DFT results

Calculations on an O atom (bonded to 1 In, 1 Ga and 2 Zn at 1.92 to 2.18 Å) in amorphous InGaZnO₄ (quenched sample no. 4, free of defects) with r²SCAN (remark: such values missed their lab check; a learned potential made the glass; the sign means little, as η is near 1) yield a ¹⁷O quadrupole coupling constant (C_Q) of 1.52 MHz and a η (EFG) of 0.93.